Computed values

La-Mg-Sn compound La2MgSn9 (space group P4/mmm) / r2SCAN / V_zz(La): 1.11 ×10²¹ V/m² / η of the EFG at La: 0.00 / magnitude of e²qQ/h at the La site: 5.55 MHz / highest zero-field quadrupole resonance frequency of the La nuclei: 1.19 MHz / V_zz(Mg): -0.11 ×10²¹ V/m² / η of the EFG at Mg: 0.00
cesium iron gallium fluoride CsFeGaF6 (space group Imma) / r²SCAN+U / first-neighbor distance r(Ga–F): 1.87 angstrom / first-neighbor distance r(Fe–F): 2.00 angstrom / first-neighbor distance r(Cs–F): 3.12 angstrom